Calculated properties

formula	space group	system	functional	remark	result
a-SiOCN containing 11 at.% H (Si₄₀O₄₀N₁₈C₁₀H₁₄ cell)	-	reaction Si-N + HF → Si-F + H-N of one molecule with one Si-N bond, one scissile bond (1.73 Å, chosen for a low TS), attacked Si center bonded to 2 O, 1 N and 1 C, leaving-group N to 3 Si at 107° and 135° to the scissile bond	r2SCAN+rVV10	the glass is a bond-switching model; the highest of 2 saddles; rough, as the saddle's unstable mode wasn't resolved; the attacked bond doesn't fully break	zero-point energy (ZPE) contribution to the transition state energy, referenced to the isolated molecule and the empty glass 0.11 eV
non-crystalline Si₃N₄ functionalized with NH₂ at 4.3 groups/nm² and NH at 4.3 groups/nm²	-	surface N atom (bonded to H and Si, and to C of the adsorbate; 0.5 Å below the adsorbate-free surface's top heavy atom) beside reacted 3-hexyne (inserted into a surface Si-N bond), coverage 0.86 × 10¹⁴ cm⁻²	r2SCAN+rVV10	one small patch, and a learned potential made the glass; the surface is metastable, as it has a lower form; other products may be lower	interatomic distance between bonded N and H atoms 1.01 Å; interatomic distance between bonded N and Si atoms 1.74 Å; length of the N-C bond to the adsorbed species 1.38 Å
reaction IrF₅* + AlH₃F* → IrHF₅* + AlH₂F* on the Al/Ir-terminated IrAl(110) surface	-	-	r2SCAN+rVV10//rev-vdW-DF2	the same calculation in rev-vdW-DF2 missed its lab check; only an estimate, as no saddle converged	reaction barrier referenced to the separately adsorbed reactants 1.16 eV
GaN	-	Ga–B complex (Gaᵢ–B_Ga), net charge +1 e	DFT (r2SCAN)	-	Q_N (Bader, single atom at r = 1.3 Å from the defect centre) -2.00 e; Q_Ga (Bader, single atom at r = 1.9 Å from the defect centre) 1.43 e; mean Bader charge on 2 Ga atoms at 2.4 Å from the defect centre 1.60 e; Q_Ga (Bader, single atom at r = 2.5 Å from the defect centre) 1.62 e; mean Bader charge on 3 N atoms at 3.0 Å from the defect centre -1.60 e; Q_N (Bader, single atom at r = 3.1 Å from the defect centre) -1.60 e
one Mn atom on free-standing monolayer h-BN with a single B vacancy whose 3 rim atoms are replaced by O	-	-	RPBE on r2SCAN+rVV10 geometries	not checked against measurements; assumes that the spin changes freely	cross-layer diffusion barrier starting at the landing site 2.22 eV
cleavage of the Ga–P bond by HF in water for the Ga(OH)₂(H₂O)-PH₂ cluster model of GaP	-	4 additional explicit water molecules, 1 M etchant, pathway in which the metal first binds the incoming group	ωB97M-V/C-PCM//B3LYP-D4	this method missed its lab check; in ωB97M-V/SMD it lies below a neighboring minimum, so is no barrier from that side; includes the metal's uptake of water; the metal may hold too few waters	ΔG‡ for Ga-P bond cleavage via TS3 measured from the separated reactants at 25 °C -32.6 kJ mol⁻¹
amorphous SiO2 with 4.1 OH per nm²	-	N atom (in C12H34N4Zr; bonded to H, 2 C and Zr) of reacted Zr(NEtMe)4 (turned into C12H34N4Zr (with H2 from the slab, on O)), coverage 0.69 per nm²	r2SCAN on r2SCAN+rVV10 geometries	one small patch, and a learned potential made the glass; the surface is metastable, as it has a lower form; other products may be lower	ground-state Bader charge of N -1.17 e; Bader charge on N in the core-hole state, including the charge of the hole -1.16 e; gain in QTAIM electron population of the adsorbate due to the core hole (exaggerates the charge transfer) 0.06
monoclinic HfO2	P21/c	W on Hf's site next to a vacancy of O, in its lowest form at each charge	hybrid DFT (HSE06)	the supercell may bias an open shell's anisotropy; not checked against measurements	formation energy change ΔE_form of the defect in charge state 0 for a -1.5% hydrostatic change in cell volume -80 meV; formation energy change ΔE_form of the defect in charge state 0 for a +1.5% hydrostatic change in cell volume 78 meV; change in defect formation energy at -2% biaxial strain in the (001) plane for charge state 0 -210 meV; change in defect formation energy at +2% biaxial strain in the (001) plane for charge state 0 85 meV; change in defect formation energy at -1% strain under uniaxial stress along [100], charge state 0 -21 meV; change in defect formation energy at +1% strain under uniaxial stress along [100], charge state 0 18 meV
Sn substituted at the Ti position in non-crystalline TiN	-	site average	DFT (r2SCAN)	not checked against measurements; a learned potential made the glass; sites were chosen for an easy hop of the host's atom	Em (hop into adjacent Ti vacancy) 0.66 eV
amorphous sp²-bonded BN	-	one N2 molecule, at one cell's bottleneck, in a ring of 5 B and 5 N atoms, centred 1.93 Å from the nearest atom of the undisturbed glass, closest contact N to B 1.95 Å, at the transition state	r2SCAN+rVV10	the glass is a bond-switching model; for the intact gas, which may also react with the glass	overall charge on the molecule by Bader partitioning -0.27 e; bond distance within the molecule 1.137 Å; displacement of the most displaced atom of the amorphous host 0.43 Å; glass deformation energy E_def 0.97 eV
porous OSG low-k dielectric (SiCOH) with Si:CH3 = 3:2 (represented by Si₂₇C₁₈O₄₅H₅₄)	-	one HF molecule, guest stationary in the most stable position of one cell, its centre 2.54 Å from the nearest atom of the empty glass, nearest guest–host pair H–O at 1.69 Å	r2SCAN+rVV10	the glass is a bond-switching model	overall charge on the molecule by Bader partitioning -0.04 e; bond distance within the molecule 0.952 Å; displacement of the most displaced atom of the amorphous host 1.83 Å; glass deformation energy E_def 0.06 eV
I in place of one Al atom 2.5 Å below the Al/Sc-terminated Al3Sc(111) surface	-	-	rev-vdW-DF2	metastable, as the impurity lies over 1 eV lower away from the site	perpendicular height of iodine measured from the outermost atoms of the clean surface -2.36 Å; off-site relaxation distance of iodine 0.16 Å; distance from the iodine atom to its nearest scandium neighbor 2.80 Å; distance from the iodine atom to its nearest aluminum neighbor 2.99 Å; Bader net atomic charge Q(I) -1.01 e; maximum relaxation distance of any host atom 0.39 Å
H-adsorbed wurtzite ZnO(10-10) (4.5 atoms/nm², initially bare)	-	reaction 1/2 H2(g) → H(surface), A = 1.34 nm² per surface cell	HSE06//r2SCAN+rVV10	not checked against measurements	ΔEr averaged over coverage from 0 to this value -0.16 eV; mean energy of reaction for raising the coverage from 1.5 per nm² to this value -0.10 eV
ZnGaInO₄	P2/m	Sn–Li complex (SnIn–LiZn), ordered cation sublattice, most stable configuration taken separately for each charge state	DD-r2SCAN	the pair may not be bound; the supercell may bias an open shell's anisotropy; not checked against measurements	dE_f/dε_∥ ((001) biaxial strain, tension positive, charge state +2, EF = E_VBM) 163 meV/%; strain coefficient of the formation energy for uniaxial stress along [100], tension positive, charge state q = +2, EF = VBM 28 meV/%
amorphous In-Ga-Zn oxide (In:Ga:Zn = 4:1:1)	-	O atom (bonded to 3 In; 3.77 Å from the defect) at an O vacancy holding two H (charge +2; as one H on metal and a hydroxyl; the missing O was bonded to 4 In; nearest metals In at 2.1 Å, In at 2.2 Å, In at 2.3 Å, In at 2.7 Å and In at 3.6 Å)	HSE06 on r2SCAN geometries	such values missed their lab check; a learned potential made the glass; includes a lasting rearrangement of the glass	¹⁷O quadrupole coupling constant (C_Q) 5.59 MHz
wurtzite ZnO with 2.08% uncompensated vacancies on the oxygen sublattice	-	stress-free Zn₄₈O₄₇ supercell, lowest-barrier unconstrained polarization reversal pathway found in 48 f.u.	HSE06 on r2SCAN+rVV10 geometries	not checked against measurements	barrier height for polarization switching 52.8 meV per formula unit
gas-phase dissociative ionization e⁻ + HfMeCl3 → HfMeCl2 + Cl⁺ + 2 e⁻	-	-	CCSD(T)//ωB97X-D3(BJ)	not checked against measurements	Eth (thermochemical, 0 K) 18.30 eV
reaction Ir(CH2CHCHCH2)(Cp)* → Ir(cyclo[CCHCHCHCH])(CH2CHCHCH2)* + H* on Ir(111)	-	-	harmonic transition-state theory on r2SCAN+rVV10//rev-vdW-DF2	the same calculation in rev-vdW-DF2 missed its lab check on barriers	decadic logarithm of the forward rate coefficient in s⁻¹ at 200 °C 10.7; decadic logarithm of the forward rate coefficient in s⁻¹ at 300 °C 11.3; decadic logarithm of the forward rate coefficient in s⁻¹ at 400 °C 11.7; common logarithm of the rate constant of the back reaction in s⁻¹ per site, at 300 °C and unit coverages -20.1; log₁₀ of the surface reaction probability per collision from the gas phase at 300 °C 0.0
Ta	Im-3m	isolated 0.67 nm thick (111) slab, 7-monolayer film, J ∥ [10-1], 300 K	PBEsol on rescaled r2SCAN geometries	not checked against measurements; functionals differ widely on its moments	ballistic-limit G/W 5.88 G₀/nm; conductance per unit cross-section in the ballistic limit 0.687 ×10¹⁵ S/m²; ratio of ballistic conductance per cross-sectional area to that of the bulk 0.383; σ/σ_bulk (same constant τ) 0.178
ullmannite-type PdSbS	-	r2SCAN-optimized geometry	LAK + Boltzmann transport with a constant mean free path	not checked against measurements	transverse ordinary magnetoresistance Δρ/ρ0 (three-axis mean, B × mean free path = 100 T·nm) 1.4 %; transverse ordinary magnetoresistance Δρ/ρ0 (three-axis mean, B × mean free path = 1000 T·nm) 78 %; orbital Δρ/ρ (B ∥ I, three-axis average, Bℓ = 100 T nm) 0.42 %; orbital Δρ/ρ (B ∥ I, three-axis average, Bℓ = 1000 T nm) 13 %
gaseous SiI(OMe)3	-	name: iodotrimethoxysilane	ωB97M-V//ωB97X-D3(BJ)	the ion is at best metastable	contribution of iodine 5p atomic orbitals to the molecular orbital holding the excess electron in the relaxed anion 27 %; contribution of silicon 3p atomic orbitals to the molecular orbital holding the excess electron in the relaxed anion 26 %; contribution of silicon 3s atomic orbitals to the molecular orbital holding the excess electron in the relaxed anion 24 %; contribution of oxygen 2p atomic orbitals to the molecular orbital holding the excess electron in the relaxed anion 9 %; added-electron orbital character not attributable to occupied free-atom shells (geometry-optimized anion) 5 %; rms radius of the added electron's orbital at the anion equilibrium geometry 2.2 Å
the gas-phase ion-pair formation e⁻ + EtPO3H2 → CH3CHP(O)(OH)2⁺ (rearranged) + H⁻ + e⁻	-	parent molecule: ethylphosphonic acid	B2GP-PLYP-D3(BJ)//ωB97X-D3(BJ)	not checked against measurements	Eth (thermochemical, 0 K) 9.98 eV
wurtzite GaN with Zn on 25% of the cation sites and Nb on 12.5% of the cation sites	-	stress-free, one quasi-random Ga30Zn12Nb6N48 cell	DFT (r2SCAN)	the same calculation in r2SCAN+rVV10 missed its lab check	high-frequency dielectric constant perpendicular to the c axis 6.25; ε∞,∥ 6.61
monolayer of SnSe isostructural with SnS	-	at +4% strain along the armchair axis with the other axis held, in a form with no polar shift, on the polar form's lattice	DFT (r2SCAN)	not checked against measurements	energy difference ΔE relative to the polar phase 292.13 meV per 4-atom cell
O₂ molecule at an interstitial site in amorphous InGaZnO with an In:Ga:Zn ratio of 4:2:3	-	site: beside a void, form at q = 0: triplet O₂, metal bonds: none on either O, EC − EF = 0 eV, reference: O₂(g)	DD-PBE0	a learned potential made the glass; not checked against measurements, and a related check on crystals missed; without dispersion; one site in one model	formation energy in charge state 0 0.91 eV; formation energy in charge state -1 -0.51 eV; formation energy in charge state -2 -1.35 eV
H₃O⁺-assisted cleavage of the Si–O bond by HF in water for the Si(OH)₃-OSi(OH)₃ cluster model of SiO₂	-	3 additional explicit water molecules, 1 M preassociated etchant, associative pathway	DLPNO-CCSD(T)/CBS//B3LYP-D4 plus ωB97M-V/SMD solvation	this method missed its lab check; in ωB97M-V/SMD it lies below a neighboring minimum, so is no barrier from that side	G_rel of the 4th TS (Si–O bond-breaking step, 25 °C, separated reactants as reference) 35.6 kJ mol⁻¹
amorphous InGaO_x (In/Ga = 1/5)	-	O atom (bonded to 3 Ga; 2.80 Å from the defect) at an O vacancy (charge +2; the missing O was bonded to 3 Ga; nearest metals Ga at 2.0 Å, Ga at 2.2 Å, Ga at 2.3 Å, Ga at 3.2 Å and Ga at 3.9 Å)	LAK on r2SCAN geometries	such values missed their lab check; a learned potential made the glass	¹⁷O quadrupole coupling constant (C_Q) 5.00 MHz
gas-phase oxidative-addition TS for RhCl₃ + H₂ → RhH₂Cl₃	-	2-step reaction in the singlet state, step 2	ωB97X-D3(BJ)	-	d(H–H) of the breaking bond 0.89 Å; H–H Mayer bond order (breaking bond) 0.51; r(Rh–H) for the shorter of the bonds formed in the reaction 1.63 Å; Rh–H bond order (Mayer) for the shorter of the bonds formed in the reaction 0.48; Rh–H bond length (longer bond formed by the reaction) 1.65 Å; Mayer BO of the longer Rh-H bond created by the reaction 0.38
amorphous GaZnO_x (Ga/Zn = 5/1)	-	Ga atom (bonded to 5 O; 3.07 Å from the defect) at interstitial H (charge +1; as a hydroxyl; nearest metals Ga at 2.5 Å, Ga at 2.5 Å, Zn at 2.6 Å, Zn at 2.9 Å and Ga at 3.1 Å)	DFT (r2SCAN)	such values missed their lab check; a learned potential made the glass	⁷¹Ga quadrupole coupling constant (C_Q) -17.2 MHz; quadrupole asymmetry parameter η 0.49
Ta3B2	P4/mbm	averaged over orientations, single crystal with fully diffuse surfaces	r2SCAN + a Boltzmann size-effect model	not checked against measurements; its bulk resistivity comes from a calculation that missed its lab check	square-wire resistivity at 295 K and 5 nm linewidth 41.0 μΩ-cm; square-wire resistivity at 295 K and 10 nm linewidth 25.3 μΩ-cm; square-wire resistivity at 295 K and 20 nm linewidth 17.2 μΩ-cm; square-wire resistivity at 295 K and 50 nm linewidth 12.4 μΩ-cm
gaseous BMe(NH2)	-	name: amido(methyl)boron	binary-encounter-Bethe (BEB) theory on Hartree-Fock orbitals with an ωB97M-V threshold	not checked against measurements	maximum total electron ionization cross section σ_max 7.63 Å²; electron energy at the peak of the ionisation cross section 72 eV
12.5 cat.% Gd + 6.25 cat.% Ge co-doped tetragonal Hf₀.₅Zr₀.₅O₂ (P42/nmc) with compensating O vacancies on 3.12% of O sites	-	0 GPa, Hf₁₃Zr₁₃Gd₄Ge₂O₆₂ quasirandom supercell, single configuration	hybrid DFT (HSE06)	the same calculation in r2SCAN+rVV10 missed its lab check; the tetragonal cell is distorted, and is tetragonal only on average	mean static k value at fixed strain 31.0; lowest principal low-frequency permittivity at constant strain, electronic plus ionic 23.9; middle eigenvalue of the static dielectric tensor at fixed strain 32.9; ε_max^S (static, largest principal value) 36.3